formula  space group  system  functional  remark  result
baddeleyite (zirconia)  -  nearest-neighbor V(Zr)–Si(Zr) pair, C1-symmetric defect with net charge -4  HSE06 at r²SCAN's lattice  -  mean separation of the defect's silicon atom from 2 neighbouring oxygen atoms 1.580 Å
zircon (ZrSiO4)  -  nearest-neighbor V(O)–V(O) pair, charge -1, spin 1/2, about C2 symmetry, nucleus: Si with 3 O at 1.68 to 1.69 Å, 3.32 Å from the atom with the most spin, mean of 2 alike  HSE06  this charge is never the stable one; the isotropic part lacks core polarization  smallest-magnitude principal value of the ²⁹Si hyperfine tensor 41.9 MHz; ²⁹Si hyperfine parameter A_2 (principal values ordered by magnitude) 43.9 MHz; ²⁹Si HF tensor principal value A_ii (largest in magnitude) 47.5 MHz
amorphous phase of In-Ga-Zn-O with 1:4:1 cation stoichiometry  -  O atom (bonded to 1 Ga and 2 Zn at 1.81 to 1.94 Å), quenched sample no. 6, free of defects  r²SCAN  such values missed their lab check; a learned potential made the glass  ¹⁷O quadrupole coupling constant (C_Q) 4.30 MHz; η_Q 0.19
Ge-doped InSb (F-43m, 2.3×10²⁰ cm⁻³, 1.56% of In sites substituted)  -  without spin-orbit coupling, r2SCAN+rVV10 cell size and shape kept as before doping, periodically spaced neutral dopants  TASK on r²SCAN geometries  not checked against measurements; its carriers are neither clearly free nor bound  zone-folding-corrected conduction-band group velocity relative to the undoped band's, at the Fermi level that one electron per dopant would give 1.01; spectral weight of the unfolded conduction band at the level corresponding to one electron per dopant 97 %; contribution of germanium orbitals to the conduction band at the hypothetical Fermi surface for one electron per dopant 2.3 %; CB weight on replaced host atom (undoped, at E_F for n = N_dopant) 0.8 %
wurtzite AlN  P63mc  Be on Al's site next to Ge on Al's site, charge +1, spin 1/2, about C1 symmetry, nucleus: Al with 4 N at 1.86 to 1.90 Å, 1.88 Å from the atom with the most spin  HSE06  the isotropic part lacks core polarization  smallest-magnitude principal value of the ²⁷Al hyperfine tensor -26.2 MHz; intermediate-magnitude principal component of A(²⁷Al) -29.4 MHz; principal ²⁷Al hyperfine coupling of largest magnitude -30.1 MHz
a parallel bilayer of CdI2-type ZnBr2 on ZrS2 midway between AbC AbC and AbC BcA stacking  -  sites lettered from the bottom, anions in capitals, strained to a common lattice  r²SCAN+rVV10  not checked against measurements  interlayer sliding energy measured from the AbC AbC registry 15.84 meV per unit cell; interlayer distance between facing atomic planes 3.273 Å; out-of-plane potential difference (top minus bottom, in vacuum) 80.2 mV
clean Ru(0001) surface  -  band of the antisymmetric Mo-Cl stretch of Cl bonded to Mo and Ru (one mode per cell) at the reacting site after the step MoCl4* → MoCl3* + Cl* (earlier: MoCl5 dissociates at its bond to Cl), simulation cell of 1.0 nm²  rev-vdW-DF2  the product may have lower forms  average length of the bonds undergoing the stretching vibration 2.373 Å
titanium  P63/mmc, hexagonal  isolated [0001] nanowire with a diameter of 0.79 nm, made, 13 atoms per unit cell, T = 300 K, transport along the wire axis  PBEsol on rescaled r²SCAN geometries  not checked against measurements; partly reconstructed from the ideal cut; a lower magnetic state may have been missed  ballistic conductance G_b 2.80 G₀; ballistic electrical conductance divided by cross-section area 0.457 ×10¹⁵ S/m²; ballistic G/A as a fraction of the bulk value 0.619; σ/σ_bulk (same constant τ) 0.395; percentage of ballistic conductance carried by majority-spin electrons 62 %
SnSSe (Se/Sn/S, bottom to top) atop monolayer ZrS2, AbC CaB stacking  -  stacking listed bottom to top, anions in uppercase, layers strained to a common in-plane lattice constant  LDA  not checked against measurements  interlayer sliding energy measured from the AbC AbC registry 68.31 meV per unit cell; interlayer distance between facing atomic planes 3.442 Å; out-of-plane potential difference (top minus bottom, in vacuum) -74.6 mV
low-cristobalite SiO2(101) carrying 4.9 single silanol (≡Si–OH) sites per nm²  -  etch step (*O)2SiCl2 + HCl(g) → (*O)SiCl3 + *OH (HCl breaking the Si-O back bond; once the site has reacted with 1 HCl), in-plane cell area of 1.63 nm²  r²SCAN+rVV10  -  shift in the cell's outward dipole moment in the adsorbed-product state, referenced to the surface before the step 0.15 e Å
monoclinic HfO2  P21/c  As on O's site, threefold O site, charge -1, As relaxed off the site  HSE06 (partly with r²SCAN force constants) + T-matrix  not checked against measurements; the defect's scattering is probably a little low; a charged defect's resonance can depend on the cell's size; the host's anharmonic force constants fit less well than usual  lowest resonance frequency of phonon scattering from scattering phase shifts, sharp and broad resonances alike 2.2 THz
amorphous In-Ga-Zn oxide (In:Ga:Zn = 3:2:1)  -  In atom (neighbours O at 2.05, 2.15, 2.35 and 2.47 Å; H at 1.69 Å; nearest metal Ga at 3.12 Å; 1.69 Å from the defect) at an O vacancy holding one H (charge -1; as H on metal; the missing O was bonded to 2 In and 2 Ga; nearest metals Ga at 1.6 Å, Ga at 1.7 Å, In at 2.5 Å, In at 2.9 Å and In at 3.5 Å)  HSE06 on r²SCAN geometries  such values missed their lab check, which had only other elements; a learned potential made the glass; metals trap two of the electrons, and in HSE06 such forms are almost never as stable as charge +1; includes a lasting rearrangement of the glass  nuclear quadrupole interaction constant C_Q(¹¹⁵In) -484 MHz; η_Q 0.81
initially bare cubic TaN(100), then modified (N replaced by 3 F: 5.2 per nm²)  -  recoil ejection of F from the surface, outward normal impulse on an outermost fluorine atom bound to the surface via 2 tantalum neighbors, 0.77 nm² simulation cell at 0 K  r²SCAN+rVV10 on r²SCAN geometries  not checked against measurements  unrelaxed removal energy of neutral F (all atoms fixed) 6.14 eV
atomic Si adsorbed on Al/Cu-terminated η2-CuAl(001) (axes b < c < a)  -  -  rev-vdW-DF2  this method missed its lab check  formation energy relative to SiH4(g) and H2(g) -0.44 eV
Pd(111) clean surface  -  reaction N2H4 → NHNH2* + H* (dissociative adsorption), surface supercell of 1.05 nm²  r²SCAN+rVV10  r2SCAN+rVV10's magnetism here may be an artefact  TS bond length of the H–N bond that is cleaved 1.61 Å; ν_i(TS), lower bound 779 cm^-1
lone niobium atom on a free-standing one-layer InSe membrane with one missing Se atom in the top face  -  -  rev-vdW-DF2 on r²SCAN+rVV10 geometries  the same calculation in r2SCAN+rVV10 missed its lab check; the highest hop lies on one face, not in the crossing  relative energy of the permeation transition state (reference: isolated atom) -3.06 eV; energy change from an adatom on the pristine sheet to the transition state for crossing the sheet 0.25 eV
diffusion of the interstitial B along the Σ5 (310)[001] symmetric tilt grain boundary in CsCl-type RuAl  -  -  RPBE  not checked against measurements  migration barrier E_m, [001] direction 0.28 eV; migration barrier E_m, [1-30] direction 2.26 eV; lowest-direction migration energy relative to bulk -1.02 eV; migration barrier in the easiest direction minus the bulk's, plus the segregation energy -2.29 eV
amorphous In2O3  -  In atom (bonded to 5 O and 1 H; to 6 O without the defect; 2.20 Å from the defect) at interstitial H (charge -1; as H on metal; nearest metals In at 2.1 Å, In at 2.2 Å, In at 2.4 Å, In at 2.5 Å and In at 3.2 Å)  r²SCAN  such values missed their lab check, which had only other elements; a learned potential made the glass; usually not the lowest form at this charge; includes a lasting rearrangement of the glass  nuclear quadrupole interaction constant C_Q(¹¹⁵In) -195 MHz; η_Q 0.10
iridium monosilicide  Pnma, orthorhombic  Bi diffusion via vacancies, substitutional on the Si site, paired with a Si vacancy, b < a < c setting  optB86b-vdW on r²SCAN geometries  not checked against measurements; an upper bound; activation energies built on it missed their lab check  activation energy for migration in the [010] direction 1.55 eV; E_m (3D), upper bound 3.18 eV; highest transition-state energy among the impurity hops, referenced to the ground-state impurity–vacancy complex 1.02 eV
2H-MoS2  P63/mmc  C on S's site next to W on Mo's site, 2H polytype, at the measured lattice, charge 0, Cs symmetry  PBEsol  -  C–W bond length at the defect 2.020 Å
elementary step AlH3* + NiCl2* → AlH3Cl* + NiCl* on Al-terminated NiAl(100)  -  -  r²SCAN+rVV10//rev-vdW-DF2  the same calculation in rev-vdW-DF2 missed its lab check  activation energy E_a (reference: reactants adsorbed separately) 0.64 eV
amorphous phase of In-Ga-Zn-O with 2:1:3 cation stoichiometry  -  O atom (bonded to 1 In, 1 Ga and 1 Zn at 1.83 to 2.17 Å), quenched sample no. 7, free of defects  r²SCAN  such values missed their lab check; a learned potential made the glass  ¹⁷O quadrupole coupling constant (C_Q) 3.34 MHz; η_Q 0.45
wurtzite-type AlN with magnesium substituted on 8.33% and silicon on 8.33% of the cation sites  -  (0001) layer, 0% biaxial strain, one quasi-random Al40Mg4Si4N48 structure, lowest polarization-inversion path found with no constraint on the path, 48 formula units  r²SCAN+rVV10  not checked against measurements  transition-state energy for polarization switching, relative to the initial polar state 83.1 meV per formula unit
hexagonal lanthanum oxide  -  Mn(La) center, charge 0, spin 2, about C1 symmetry, nucleus: La with 7 O at 2.35 to 2.73 Å, 3.38 Å from the atom with the most spin, mean of 2 alike  PBEsol on HSE06 geometries  -  net spin within the atom's Voronoi cell 0.004 electrons